DFT (LDA) gives Mg$_{2}$TeS (space group Cm, monoclinic) (remark: doubtful: it includes the strain energy of another functional's geometry) an energy relative to the composition-weighted average of MgTe and MgS in their F$\bar{4}$3m forms of 29.59 meV atom⁻¹.